First-principles data

r2SCAN predicts that a neutral Ga-on-Si antisite defect (GaSi) in Ga3BaSi (I4mm) (supercell of 45 atoms) has an average nearest-neighbor outward relaxation at the defect site of 0.021 Å and a maximum host-atom displacement of 0.034 Å. r2SCAN predicts that a neutral Sc-on-In antisite defect (ScIn) in InCd3ScO6 (R3m) (supercell of 44 atoms) has an average nearest-neighbor outward relaxation at the defect site of -0.044 Å and a maximum host-atom displacement of 0.045 Å. r2SCAN predicts that a neutral vacant Rb site (VRb) (7-fold site) in RhRb3F6 (P-1) (supercell of 30 atoms) has an average nearest-neighbor outward relaxation at the defect site of 0.032 Å and a maximum host-atom displacement of 1.077 Å. r2SCAN gives a neutral vacant Ca site (VCa) (13-fold site) in Bi3Ca9N2 (P-3m1) (supercell of 28 atoms) an average nearest-neighbor outward relaxation at the defect site of 0.167 Å and a maximum host-atom displacement of 0.298 Å.